First-principles data

* ZB gallium monoarsenide, nearest-neighbor V_Ga–Si_As pair, charge -1, spin 1/2, about Cs symmetry, nucleus: Ga with 4 As at 2.45 to 2.47 Å, 2.46 Å from the atom with the most spin: hybrid DFT (HSE06) (remark: this charge is never the stable one) ∫(ρ↑ − ρ↓) dV over the atom's Voronoi cell 0.012 electrons, l = 0 projected spin population in the atom's PAW sphere -0.003 electrons, d-projected spin magnetization within the atom's PAW sphere 0.008 electrons
* bare Cu(100), surface Cu atom (bonded to 8 Cu, and to Mg of the adsorbate; level with the adsorbate-free surface's top heavy atom; one of 4 alike) beside reacted MgCp2 (split into C5H5Mg (on Cu) and C5H5 (on Cu)), coverage 0.99 per nm²: PBEsol ΔSCF on r2SCAN+rVV10 geometries (remark: its lab check passed, but had no case like this; other products may be lower) Cu 2p3/2 binding energy (referenced to the Fermi level, calibrated to one measured line) 932.66 eV, Cu 2p3/2 core-level shift with respect to the substrate line -0.15 eV
* monoclinic HfO2 [P21/c], S on O's site next to a vacancy of O, on the O site with 3 Hf neighbours at a mean 2.08 Å and the O site with 3 Hf neighbours at a mean 2.08 Å, net spin 1 μB at charge +3 and 0 μB at charge +2, in a metastable form at charge +2: HISS + one-dimensional multiphonon theory with HSE06 coupling (remark: it has rearranged away from the named sites; one charge is never the lowest (negative U); the host also self-traps holes; the repulsion is overstated; such values missed their lab check badly, and real capture can be far faster) hole trapping cross-section at room temperature, direct multiphonon mechanism, trap charge +2 before capture 2e-19 cm²
* zincite (zinc monoxide), nearest-neighbor Li_Zn–Al_Zn pair, charge 0, Cs symmetry: RPBE at r2SCAN's lattice average distance between the defect Al atom and 4 neighboring O atoms 1.791 Å, average distance between the defect Li atom and 3 neighboring O atoms 1.916 Å
* gaseous Hf(NMe2)3(O2CH), name: tris(dimethylamido)(formato)hafnium: PBE0-D3(BJ)//ωB97X-D3(BJ) (remark: not checked against measurements) vertical ionization energy 7.47 eV, adiabatic ionization potential 6.76 eV
* Bi interstitial in a-Ta4N5, relaxed from the largest voids, mean over sites: PBEsol on r2SCAN geometries (remark: not checked against measurements; a learned potential made the glass; an estimate, as the glass settled further at some sites) insertion energy relative to bulk Bi 1.80 eV
* protonolysis reaction W(NH2)Cl5(g) + NH3(g) → W(NH2)2Cl4(g) + HCl(g): ωB97X-D3(BJ) entropy of activation at 298 K with respect to the free reactants (singlet channel, 1 bar standard state) -161.9 J/(mol K), vibrational zero-point component of Δ‡H on the singlet PES referenced to the separated reactants -0.7 kJ/mol
* wurtzite aluminium nitride, vanadium-for-Al substitution, charge +1, spin 1/2, about Cs symmetry, nucleus: Al with 4 N at 1.87 to 1.92 Å, 3.15 Å from the atom with the most spin, mean of 2 alike: hybrid DFT (HSE06) (remark: sensitive to the k-mesh; the isotropic part lacks core polarization) smallest-magnitude principal value of the ²⁷Al hyperfine tensor 10.8 MHz, principal ²⁷Al hyperfine coupling of second-largest magnitude 11.3 MHz, largest-magnitude principal component of A(²⁷Al) 14.8 MHz